Calculated properties

Task: estimate the MACE-MPA-0 (machine-learned potential) result for ordered Al0.5Ga0.5PTe2Se2 [P1, no. 1].
Answer: average volume per atom 31 Å³/atom

Q: What does GFN1-xTB (tight binding) give for V4TiC5 [R-3m, no. 166]?
A: The average volume per atom is 9 Å³/atom.